At the LDA level, NiAs-type SnCu (10-10) (7.1 Å slab) shows an average distance from each atom to its closest neighbor of 2.507 angstrom, a slab thickness between the outermost nuclei of 5.337 angstrom and a minimum nearest-neighbour distance of 2.442 angstrom.

According to r²SCAN, neutral V_Mg in rock-salt MgO (supercell of 32 atoms) has an average nearest-neighbor outward relaxation at the defect site of 0.096 angstrom and a maximum displacement of a host atom from its unrelaxed position of 0.096 angstrom.

At the PBE level, Mn₂SbBi (space group P-6m2) shows a net spin moment of 1.69 Bohr magnetons per atom.

According to PBEsol, AlIn2GaTe4 (space group I222) has an average distance between Al and its 4 nearest neighbours of 3.326 angstrom.

According to PBE, ordered MgTe₀.₂₅Se₀.₇₅ (space group R3m) ((0001) biaxial strain ε∥ = -3%, ordered-cell indexing) has a theoretical widest DOS gap near the Fermi level EF of 1.365 eV and a theoretical energy gap between occupied and unoccupied states of 1.365 eV.

According to PBEsol, Hf₆Al₂CN (110) (space group C2/m) (6.3 Å slab) has a mean density of states in a window of roughly ±0.2 eV centred on EF of 0.919 states/eV per atom.

At the rev-vdW-DF2 level, HfTaC2 (space group R-3m) shows a mean density of states in a window of roughly ±0.2 eV centred on EF of 0.280 states/eV per atom and a mean magnitude of the group velocity on the Fermi surface of 7.414 10⁵ m/s.

At the PBE+D3(BJ) level, As_S in ordered MoS₀.₅Se₁.₅ (space group P3m1) (1 in every 4 substituted) shows a substitutional energy of 1.74 eV.

According to HSEsol, InGaAl3As5 (space group R3m) has a theoretical widest DOS gap near the Fermi level EF of 1.039 eV and a theoretical energy gap between occupied and unoccupied states of 1.039 eV.

According to spline MEAM (force field), the (11-20) surface of alpha-Ti (space group P63/mmc) (8.7 Å film) has a surface energy of 1.68 J/m2. In experiments on Ti (P63/mmc), the mean surface energy is 1.7 J/m².

At the PBE level, neutral V_Al in Ga₂AlPSb₂ (space group P3m1) (supercell of 24 atoms) shows an average nearest-neighbor outward relaxation at the defect site of -0.265 angstrom and a maximum displacement of a host atom from its unrelaxed position of 0.287 angstrom.

At the HSE06 level, 2-MnP₄ (space group P-1) shows a theoretical minimum vertical band gap of 1.711 eV. As measured, MnP4 (monoclinic 8-layer (8L), C2/c) has a band gap of 0.28 eV (single crystal, thermal gap, twice the resistivity activation energy, resistivity vs temperature).

At the PBE0@PBE level, 3C-GaP (110) (11.7 Å slab) shows an electron affinity (EA) of 3.58 eV. In experiments on the (110) surface of GaP (F-43m), the electron affinity is 3.45 eV (single crystal, (110) face, cleaved surface, approximate preliminary value, photoemission).

According to PBEsol, I_Se (next to 2 Ta and 1 Zr) in a sheet of HfZrTaSe₆ (1 in every 18 substituted) (remark: doubtful) has a work function of 4.88 eV.

According to r²SCAN, Ce₂NiSi₃ (11-20) (space group P-6m2) (4.0 Å slab) has a mean density of states in a window of roughly ±0.2 eV centred on EF of 1.605 states/eV per atom.

According to PBEsol, Ag₂Cu₃NiSn₂ (space group Amm2) has a unit-cell parameter a of 4.369 angstrom, a unit-cell parameter b of 5.511 angstrom and a lattice parameter c of 10.04 angstrom.

According to MACE-MPA-0 (machine-learned potential), As substituting for S (5-fold site) in Ba2CuHgS4 (space group P4/mmm) (1 in 16) has a substitutional energy of 1.74 eV.

According to PBE+D3, BaCa₂F₆ (010) (space group Immm) (5.8 Å slab) (remark: doubtful: it includes the strain energy of another functional's geometry) has a surface energy of 0.87 J/m2.

According to PBEsol, neutral V_O (site 2 of 4) in Mg₅ZnO₆ (space group Cmmm) (supercell size: 24 atoms, reference: pure elements) has a formation enthalpy of 6.88 eV.

At the r²SCAN level, the (110) surface of CsYHgSe3 (space group Cmcm) (4.1 Å film) shows a surface energy of 0.45 J/m2.

At the HSE06@PBE level, ferroelectric orthorhombic HfO₂ (100) (10.4 Å slab) shows a theoretical bandgap energy of 5.92 eV. As measured, bulk HfO2 (amorphous) has a band gap of 5.7 eV (electron energy loss spectroscopy).

At the HSE06 level, Br_Se (site 1 of 3) in ordered WS₀.₅Se₁.₅ (space group P3m1) (1 in every 12 substituted) (remark: doubtful: the moment doesn't fit the electron count, so bands are partly filled on this k-mesh) shows a theoretical widest DOS gap near the Fermi level EF of 0.811 eV, a theoretical energy gap between occupied and unoccupied states of 0.000 eV, a total magnetization of the cell of 0.500 μ_B and a highest spin magnetic moment among all atomic sites of 0.087 μ_B.

At the PBE+D3(BJ) level, a freestanding sheet of WMo₂S₄Se₂ (space group Cm) (2L) shows a cleavage energy Ecl of 0.56 J/m2.

According to PET-OMAD-S+D3(BJ) (machine-learned potential), neutral V_Ga (site 2 of 2) in InGa₂Sb₃ (space group P3m1) (supercell size: 24 atoms, reference: pure elements) has a formation enthalpy of 1.97 eV.

At the GFN1-xTB (tight binding) level, ordered Al₀.₈Ga₀.₂P₀.₈Sb₀.₂ (space group Cm) shows a V/N of 22.2 Å³ per atom.

According to PBEsol, neutral Tiᵢ in CaTi₄P₆O₂₄ (space group R-3) (supercell size: 35 atoms, reference: pure elements) has a formation enthalpy of -0.07 eV.

According to r²SCAN, Li₂SnN₂ (11-20) (space group P-3m1) (8.1 Å slab) has an electron affinity (EA) of 3.49 eV.

At the PBEsol level, AlFe₂Co₃ (space group P-3m1) shows a calculated density of 7.875 g/cm3, an average distance from each atom to its closest neighbor of 2.421 angstrom, a unit-cell parameter a of 3.968 angstrom, a lattice parameter c of 4.880 angstrom, an average distance between Fe and its 8 nearest neighbours of 2.429 angstrom and an average distance between Al and its 8 nearest neighbours of 2.443 angstrom.

According to rev-vdW-DF2, WC-type NbN (11-20) (4.4 Å slab) has a theoretical bandgap energy of 0.00 eV. Measurements on bulk NbN (phase not stated) find a band gap of 0 eV (a metal, no gap).

At the LDA level, a slab cut parallel to the (110) plane of RuIr (~8 Å slab cut parallel to the {100} planes of the cubic parent structure) shows a mean density of states in a window of roughly ±0.2 eV centred on EF of 1.207 states/eV per atom.

According to r²SCAN, a neutral Na vacancy (12-fold site) in InNa3O2 (space group Pmmm) (24-atom cell) has a mean density of states in a window of roughly ±0.4 eV centred on EF of 0.269 states/eV per atom.

According to r²SCAN, Mn₂VPO₇ (space group Cm) has a net spin moment of 0.91 Bohr magnetons per atom.